{"compound": "unsupported w-GaN(10-10) film (P6_3mc, 6 cation layers)", "system": "2×1 lateral cell (33 Å²), no adsorbates, 1 substitutional Sc at Ga sites, dopants in the subsurface cation layer", "method": "PBEsol on r2SCAN+rVV10 geometries", "remark": "not checked against measurements", "solution energy (taking up rock-salt ScN and giving off wurtzite GaN) [eV per Sc]": 1.047, "change in the vacuum level difference across the slab relative to the undoped slab (surface closer to the dopants minus surface farther away) [eV]": -0.20}
{"compound": "a shorted capacitor of tetragonal (P4mm) PbTiO3 (001) between VN(001) electrodes", "system": "16 cation planes thick, ending in TiO2 below and PbO above, rock-salt VN strained to fit the film, abrupt single-domain model, polarized away from the top interface", "method": "PBEsol on r2SCAN+rVV10 geometries", "remark": "not checked against measurements; the electrode is strained by up to 5.3%; sensitive to the k-mesh; carriers spilled into the film in r2SCAN+rVV10, so barriers and fields reflect a pinned band edge, not the interface", "electric field in the film perpendicular to the interfaces (positive in the polarisation direction) [MV/cm]": -0.3}
{"compound": "ZrO2 + 3.12 at.% Ge + 3.12 at.% Sn (cation basis), orthorhombic Pbca, antipolar", "system": "unstressed, disorder represented by a single Zr30GeSnO64 quasirandom cell", "method": "DFT-LDA", "remark": "not checked against measurements", "E − E_Pca2_1 [meV per formula unit]": -1.5}
{"compound": "fluorinated (111) surface of cubic bixbyite Y2O3, 3.1 F atoms/nm²", "system": "top Y atom (originally bonded to 3 O and 3 F) carrying 1 PMe3, 1.94 nm^2 surface supercell", "method": "r2SCAN+rVV10", "remark": "a state may be metastable", "Y Bader charge [e]": 2.22, "total Bader charge on the ligands [e]": 0.09, "displacement of the Y atom away from the surface [Å]": 0.13, "minimum bond length of the Y atom to the surface [Å]": 2.21, "number of surface atoms still bonded to the Y atom": 6}
{"compound": "gas-phase silylation reaction ScBr3 + SiHCl3 → Sc(SiCl3)Br2 + HBr", "method": "PW6B95-D3(BJ)//ωB97X-D3(BJ)", "remark": "not checked against measurements; an atom bridges the metal and another atom in the product", "Δ_rH(298 K) [kJ/mol]": 141.0}
{"compound": "monoclinic HfO2", "space_group": "P21/c", "system": "Al on Hf's site next to Si on Hf's site, charge 0, spin 1/2, about C1 symmetry, nucleus: Al with 6 O at 1.86 to 2.01 Å, part of the defect, 4.95 Å from the atom with the most spin", "method": "PBEsol on HSE06 geometries", "remark": "a lower, rearranged state exists", "e²qQ/h of ²⁷Al [MHz]": 5.75, "net spin within the atom's Voronoi cell [electrons]": 0.000}
{"compound": "Mo(110)-(2×1)-O, 0.5 ML O in threefold hollow sites", "system": "one impact of a neutral 50 eV Ar atom, incidence ⊥ surface, O 0.72 Å off the incident axis at height 1.1 Å, Mo 0.97 Å off it at depth 0.1 Å, slab T = 0 K, depth from the top host atom (+ below, − above)", "method": "r2SCAN molecular dynamics", "remark": "one trajectory, not a mean", "projectile depth in the 0.8 fs snapshot [Å]": -4.34, "projectile depth in the 5 fs snapshot [Å]": -3.69, "projectile depth in the 9.2 fs snapshot [Å]": -3.04, "projectile depth in the 13.6 fs snapshot [Å]": -2.39, "projectile depth in the 18.5 fs snapshot [Å]": -1.76, "projectile depth in the 26 fs snapshot [Å]": -1.14}
{"compound": "cyclo-C(CO)CHCHCHCH_ads at the Rh(100) surface", "method": "detailed balance with unit sticking on optB88-vdW//rev-vdW-DF2", "remark": "the same calculation in rev-vdW-DF2 missed its lab check on binding energies", "log10 k_des (s⁻¹) at 200 °C": -21.6, "log10 k_des (s⁻¹) at 300 °C": -14.6, "log10 k_des (s⁻¹) at 400 °C": -9.8}
{"compound": "Ir(acac)3 adsorbed on Ir(211) precovered with 1.1 acac per nm²", "system": "1.82 nm² cell, acac: acetylacetonate", "method": "optB88-vdW//rev-vdW-DF2", "remark": "the same calculation in rev-vdW-DF2 missed its lab check on clean surfaces", "adsorption energy E_ads (negative = bound) [eV]": -2.91, "change in E_ads with respect to the pristine surface (positive = less strongly bound) [eV]": 0.41}
{"compound": "amorphous In-Ga-O with In:Ga = 1:2", "system": "O atom (of a hydroxyl; neighbours Ga at 1.91 Å (which has 5 O), Ga at 2.07 Å (5 O), In at 2.31 Å (6 O); H at 1.003 Å; 1.0 Å from the defect) at interstitial H (charge +1; as a hydroxyl; nearest metals Ga at 2.3 Å, Ga at 2.5 Å, Ga at 2.6 Å, In at 2.8 Å and In at 2.9 Å), broadening width 1 eV, energies corrected to reproduce the experimental peak in ZnO", "method": "r2SCAN with a full core hole", "remark": "such values missed their lab check; a learned potential made the glass", "onset energy of the oxygen K-edge NEXAFS spectrum at the 0.25 Mb level [eV]": 534.57, "O K-edge XAS intensity-weighted average energy (IWAE, 528–548 eV) [eV]": 539.77, "position of the 1st of 2 absorption peaks at the O K edge [eV]": 538.2, "O K-edge absorption peak energy (2nd of 2 peaks) [eV]": 540.0}
{"compound": "clean GaN(10-10)", "system": "band of the antisymmetric Ga-N stretch of N bonded to three Ga and Hf (mixed with the skeletal bend at Ga bonded to four N; the 3rd highest in wavenumber of 3 such; 3 modes per cell) at the reacting site after the step Hf(NMe2)4 → Hf(NMe2)3* + NMe2*, supercell cross-section 1.0 nm²", "method": "r2SCAN+rVV10", "remark": "the product may have lower forms", "intensity-weighted band centre (harmonic) [cm-1]": 496, "vibrational wavenumber in the harmonic approximation with hydrogen exchanged for deuterium [cm-1]": 478}
{"compound": "AlP", "space_group": "F-43m", "system": "Mg_Al at the Al core of the 30° Shockley partial dislocation, Burgers vector 1/6⟨112⟩, line along ⟨110⟩, glide plane (111), core structure: glide set, with its core atoms paired along the line, one defect per 15.5 Å of line", "method": "HSE06 on r2SCAN geometries", "remark": "not checked against measurements", "ground-state charge of the core-segregated defect, Fermi level 55% of the gap above the valence band edge [e]": 1, "ground-state charge of the defect in bulk material away from the dislocation, Fermi level 55% of the gap above the valence band edge [e]": -1, "charge transition level ε(0/-1) in the bulk, relative to the VBM [eV]": 0.15}